r²SCAN+rVV10 gives the band of the Si-N stretch of N bonded to two C and Si (mixed with the symmetric N-C stretch of CH3 bonded to N; one mode per cell) at the reacting site before the step O-H* + O-SiMe2(NMe2)* → (O)2SiMe2* + HNMe2 (earlier: SiMe2(NMe2)2 binds at O-H and loses NMe2 as HNMe2) on a-InGaZnO4 terminated by OH at an areal density of 6.9 nm⁻² (in-plane cell area of 1.2 nm²) (remark: one small patch, and a learned potential made the glass) an average interatomic distance in the bonds that stretch of 1.783 Å, a Cartesian IFC between the bonded atoms in the bond direction of 14.3 eV/Å² and a share of the assigned vibration in the band of 48 %.

r²SCAN+rVV10 gives the band of the Si-H stretch of SiH bonded to three Si (one mode per cell) at the reacting site before the step Br* + H* → HBr(g) (at the two atoms of one dimer (Si-Br and Si-H)) on 2×1 Si(001) surface (clean except at the reaction site) (in-plane cell area of 2.4 nm²) an average interatomic distance in the bonds that stretch of 1.489 Å and a Cartesian IFC between the bonded atoms in the bond direction of 16.4 eV/Å².

rev-vdW-DF2 gives the band of the antisymmetric Ru-C stretch of C bonded to O and Ru (mixed with the torsion of OH bonded to Si; one mode per cell) at the reacting site after the step Ru(chd)(CO)3 → Ru(chd)(CO)2* + CO (chd = 1,3-cyclohexadiene) on hydroxylated (101) face of α-cristobalite SiO2 with 4.9 OH nm⁻² present as single silanols (in-plane cell area of 1.6 nm²) (remark: the product may have lower forms) an average interatomic distance in the bonds that stretch of 1.871 Å.

r²SCAN+rVV10 gives the band of the symmetric C-H stretch of CH3 bonded to C (2 modes per cell) at the reacting site after the step ZnEt* → Zn* + Et* (earlier: ZnEt2 dissociates at its bond to Et) on Ir(111) with no preadsorbed species (in-plane cell area of 1.0 nm²) (remark: the product may have lower forms) an average interatomic distance in the bonds that stretch of 1.099 Å.

r²SCAN+rVV10 predicts that the band of the antisymmetric C-H stretch of CH3 bonded to three Mo (the higher in wavenumber of 2 such; one mode per cell) at the reacting site before the step Me* + H* → CH4 (earlier: CH4 dissociates at a bond to H) on Mo(110) with no preadsorbed species (in-plane cell area of 1.1 nm²) has an average interatomic distance in the bonds that stretch of 1.111 Å and a Cartesian IFC between the bonded atoms in the bond direction of 26.0 eV/Å².

r²SCAN+rVV10 gives the band of the C-H stretch of CH3 bonded to N (the 2nd highest in wavenumber of 7 such; 2 modes per cell) at the reacting site after the step Ta(NMe2)5 → Ta(NMe2)4* + NMe2* on Ru(0001) with no preadsorbed species (in-plane cell area of 1.0 nm²) (remark: the product may have lower forms) an average interatomic distance in the bonds that stretch of 1.089 Å and a Cartesian IFC between the bonded atoms in the bond direction of 30.1 eV/Å².

DFT (PBEsol) gives the band of the O-H stretch of hydrogen-bonded OH bonded to Si (the higher in wavenumber of 2 such; 2 modes per cell) at the reacting site after the step O-H* + Hf(NMe2)4 → O-Hf(NMe2)3* + HNMe2 on β-Si3N4(0001) with surface densities of 6.0 nm⁻² for OH and 6.0 nm⁻² for NH (in-plane cell area of 1.5 nm²) (remark: the product may have lower forms) an average interatomic distance in the bonds that stretch of 1.001 Å.

r²SCAN+rVV10 predicts that the band of the Al-O stretch of OH bonded to Al (one mode per cell) at the reacting site after the step O-H* + HfCl4 → O-HfCl3* + HCl on a-Al2O3 terminated by OH at an areal density of 7.2 nm⁻² (in-plane cell area of 1.1 nm²) (remark: one small patch, and a learned potential made the glass; other bonds also changed, which the equation doesn't show; the product may have lower forms) has an average interatomic distance in the bonds that stretch of 1.693 Å and a Cartesian IFC between the bonded atoms in the bond direction of 24.3 eV/Å².

DFT (PBEsol) predicts that the band of the antisymmetric Hf-O stretch of O bonded to Hf and three Zn (mixed with the Zn-O stretch of O bonded to Hf and three Zn; one mode per cell) at the reacting site after the step HfCl4 → HfCl3* + Cl* on bare wurtzite ZnO(10-10) (1.3 nm² cell) (remark: the product may have lower forms) has an average interatomic distance in the bonds that stretch of 2.022 Å.

rev-vdW-DF2 predicts that the band of the C-H stretch of CH3 bonded to C (mixed with the C-H stretch of CH2 bonded to C and Ga; one mode per cell) at the reacting site after the step O-H* + GaEt3 → O-GaEt2* + C2H6 on OH-covered monoclinic HfO2(-111) (2.3 terminal OH nm⁻², 2.3 bridging OH nm⁻²) (in-plane cell area of 1.3 nm²) (remark: the product may have lower forms) has an average interatomic distance in the bonds that stretch of 1.104 Å.

DFT (PBEsol) gives the band of the symmetric C-H stretch of CH3 bonded to Si (3 modes per cell) at the reacting site after the step SiMe3(NMe2) → SiMe3* + NMe2* on Cu(100) with no preadsorbed species (in-plane cell area of 1.0 nm²) (remark: the product may have lower forms) an average interatomic distance in the bonds that stretch of 1.107 Å.

DFT (PBEsol) predicts that the band of the symmetric Si-C stretch of CH3 bonded to Si (mixed with the antisymmetric Al-N stretch of N bonded to three Al and Si; the lower in wavenumber of 2 such; one mode per cell) at the reacting site after the step SiMe3(NMe2) → SiMe3* + NMe2* on bare (10-10) facet of AlN (in-plane cell area of 0.9 nm²) (remark: the product may have lower forms) has an average interatomic distance in the bonds that stretch of 1.870 Å.